Computed values

Compound	Case	Method	Remark	Result
Br-substituted 2H-WSe2 (P63/mmc, 6.25% of the Se sublattice, 2.0×10²¹ dopants/cm³)	bulk layered material, ordered neutral dopants, lattice constants fixed at pristine r2SCAN+rVV10 values, SOC neglected	r²SCAN on r²SCAN+rVV10 geometries	the same calculation in HSE06 missed its lab check	calculated Δ(EC − EV) of the pristine host with the same density n of jellium-compensated electrons -0.010 eV
Zn2SnO4 (P4122), with 12.5% of Sn replaced by Sb (1.5 × 10^21 cm^-3)	neutral dopants in a periodic supercell, undoped r2SCAN lattice parameters, without SOC	LAK on r²SCAN geometries	the same calculation in HSE06 missed its lab check	calculated Δ(EC − EV) of the pristine host with the same density n of jellium-compensated electrons -0.008 eV; blue shift of the absorption edge of the undoped host at the same electron concentration in jellium 1.353 eV; optical effective mass of the undoped host with the same number of electrons added in a jellium background 0.465 mₑ; unscreened Drude plasma energy with the dopants replaced by jellium at the same free-electron density 2.14 eV
BAs (F-43m) with Te on 3.12% of the As sites (1.1×10²¹ cm⁻³)	periodic array of neutral dopants, at the undoped r2SCAN lattice, no spin-orbit coupling	TASK on r²SCAN geometries	the same calculation in HSE06 missed its lab check	calculated Δ(EC − EV) of the pristine host with the same density n of jellium-compensated electrons -0.020 eV; optical effective mass of the undoped host with the same number of electrons added in a jellium background 0.347 mₑ; unscreened Drude plasma energy with the dopants replaced by jellium at the same free-electron density 2.13 eV
Sb-substituted 2H-MoTe2 (P63/mmc, 1% of Te replaced, N_Sb = 2.6×10²⁰ cm⁻³)	bulk layered material, ordered neutral dopants, lattice constants fixed at pristine r2SCAN+rVV10 values, SOC neglected	r²SCAN on r²SCAN+rVV10 geometries	the same calculation in HSE06 missed its lab check	calculated energy gap change of the dopant-free host with an equal number of holes in a homogeneous neutralizing background 0.003 eV
R3m InGaZnO4 with Ti substituted for 4% of the Zn atoms (4.9×10²⁰ cm⁻³)	crystal with separate Ga and Zn layers, neutral dopants in a periodic supercell, undoped r2SCAN lattice parameters, without SOC	LAK on r²SCAN geometries	the same calculation in HSE06 missed its lab check	calculated Δ(EC − EV) of the pristine host with the same density n of jellium-compensated electrons 0.012 eV; blue shift of the absorption edge of the undoped host at the same electron concentration in jellium 1.133 eV; optical effective mass of the undoped host with the same number of electrons added in a jellium background 0.415 mₑ; unscreened Drude plasma energy with the dopants replaced by jellium at the same free-electron density 1.81 eV
bulk InAs (F-43m) in which 3.12% of the indium sites are occupied by mercury (impurity density 5.6×10²⁰ cm⁻³)	without spin-orbit coupling, r2SCAN+rVV10 cell size and shape kept as before doping, periodically spaced neutral dopants	HSE06 on r²SCAN geometries	this method missed its lab check	calculated energy gap change of the dopant-free host with an equal number of holes in a homogeneous neutralizing background -0.008 eV; increase in the optical gap ΔEg,opt (undoped host, equal hole density in jellium) 0.382 eV; Drude effective mass of the pure host with as many valence-band holes on a homogeneous negative background 0.449 mₑ; unscreened plasmon energy of the undoped host at matched hole density in a homogeneous neutralizing background 1.31 eV
GaSb (F-43m) with Si on 1.56% of the Sb sites (2.7×10²⁰ cm⁻³)	periodic array of neutral dopants, at the undoped r2SCAN+rVV10 lattice, no spin-orbit coupling	DFT (r2SCAN)	the same calculation in HSE06 missed its lab check	calculated energy gap change of the dopant-free host with an equal number of holes in a homogeneous neutralizing background 0.000 eV; increase in the optical gap ΔEg,opt (undoped host, equal hole density in jellium) 0.308 eV; Drude effective mass of the pure host with as many valence-band holes on a homogeneous negative background 0.305 mₑ; unscreened plasmon energy of the undoped host at matched hole density in a homogeneous neutralizing background 1.12 eV
ZnTe (F-43m) with 6.25% of the Te atoms replaced by N (1.1×10²¹ cm⁻³)	without spin-orbit coupling, r2SCAN+rVV10 cell size and shape kept as before doping, periodically spaced neutral dopants	TASK on r²SCAN geometries	the same calculation in HSE06 missed its lab check	calculated energy gap change of the dopant-free host with an equal number of holes in a homogeneous neutralizing background 0.024 eV; increase in the optical gap ΔEg,opt (undoped host, equal hole density in jellium) 0.474 eV; Drude effective mass of the pure host with as many valence-band holes on a homogeneous negative background 0.542 mₑ; unscreened plasmon energy of the undoped host at matched hole density in a homogeneous neutralizing background 1.68 eV
substitutionally Sb-doped MgZnO2 (Pmc21), Sb_Zn on 3.12% of the Zn sites, 6.6×10²⁰ cm⁻³	chemically ordered alloy, neutral supercell dopants, host r2SCAN lattice constants, m site symmetry, SOC neglected	TASK on r²SCAN geometries	the same calculation in HSE06 missed its lab check; another form is close in energy, and other methods may prefer it	calculated Δ(EC − EV) of the pristine host with the same density n of jellium-compensated electrons -0.048 eV; blue shift of the absorption edge of the undoped host at the same electron concentration in jellium 0.652 eV; optical effective mass of the undoped host with the same number of electrons added in a jellium background 0.456 mₑ; unscreened Drude plasma energy with the dopants replaced by jellium at the same free-electron density 1.41 eV
BAs (F-43m) with C on 3.12% of the As sites (1.1×10²¹ cm⁻³)	periodic array of neutral dopants, at the undoped r2SCAN lattice, no spin-orbit coupling	LAK on r²SCAN geometries	the same calculation in HSE06 missed its lab check	calculated energy gap change of the dopant-free host with an equal number of holes in a homogeneous neutralizing background 0.018 eV; Drude effective mass of the pure host with as many valence-band holes on a homogeneous negative background 0.358 mₑ; unscreened plasmon energy of the undoped host at matched hole density in a homogeneous neutralizing background 2.10 eV
InSb (F-43m) with Te on 3.12% of the Sb sites (4.5×10²⁰ cm⁻³)	periodic array of neutral dopants, at the undoped r2SCAN+rVV10 lattice, no spin-orbit coupling	DFT (r2SCAN)	the same calculation in HSE06 missed its lab check	calculated Δ(EC − EV) of the pristine host with the same density n of jellium-compensated electrons -0.002 eV
cadmium-doped γ-InSe, R3m, with Cd substituting for 2% of the In atoms (3.4×10²⁰ /cm³)	no SOC, bulk layered, periodic neutral dopants at the undoped r2SCAN+rVV10 lattice constants, 3m site beside 3 Se and 1 In, upper half of the layer in z	TASK on r²SCAN+rVV10 geometries	the same calculation in HSE06 missed its lab check; another form is close in energy, and other methods may prefer it	calculated energy gap change of the dopant-free host with an equal number of holes in a homogeneous neutralizing background 0.011 eV; increase in the optical gap ΔEg,opt (undoped host, equal hole density in jellium) 0.478 eV; Drude effective mass of the pure host with as many valence-band holes on a homogeneous negative background 0.528 mₑ; unscreened plasmon energy of the undoped host at matched hole density in a homogeneous neutralizing background 0.942 eV
S-doped InAlP2 (P4̅m2), 6.25% S_P, 1.4×10²¹ cm⁻³	ordered alloy, neutral dopants in a periodic supercell, undoped r2SCAN lattice parameters, without SOC	LAK on r²SCAN geometries	the same calculation in HSE06 missed its lab check	calculated Δ(EC − EV) of the pristine host with the same density n of jellium-compensated electrons 0.000 eV
Zn2SnO4 (P4122) with substitutional Ta_Sn on 6.25% of Sn sites, 7.7×10²⁰ /cm³	neutral dopants in a periodic supercell, undoped r2SCAN lattice parameters, without SOC	DFT (r2SCAN)	the same calculation in HSE06 missed its lab check	calculated Δ(EC − EV) of the pristine host with the same density n of jellium-compensated electrons -0.010 eV; blue shift of the absorption edge of the undoped host at the same electron concentration in jellium 0.955 eV; optical effective mass of the undoped host with the same number of electrons added in a jellium background 0.398 mₑ; unscreened Drude plasma energy with the dopants replaced by jellium at the same free-electron density 1.63 eV
cubic SrTiO3 (Pm-3m) with W on 6.25% of the Ti sites (1.0×10²¹ cm⁻³)	periodic array of neutral dopants, at the undoped r2SCAN lattice, no spin-orbit coupling	TASK on r²SCAN geometries	the same calculation in HSE06 missed its lab check	calculated Δ(EC − EV) of the pristine host with the same density n of jellium-compensated electrons 0.201 eV; optical effective mass of the undoped host with the same number of electrons added in a jellium background 0.808 mₑ; unscreened Drude plasma energy with the dopants replaced by jellium at the same free-electron density 1.89 eV
tellurium-doped GaAlAs2 (P-4m2) with [Te_As] = 1.4×10²¹ cm⁻³ (6.25% of that sublattice)	ordered alloy, neutral dopants in a periodic supercell, undoped r2SCAN lattice parameters, without SOC	TASK on r²SCAN geometries	the same calculation in HSE06 missed its lab check	calculated Δ(EC − EV) of the pristine host with the same density n of jellium-compensated electrons -0.034 eV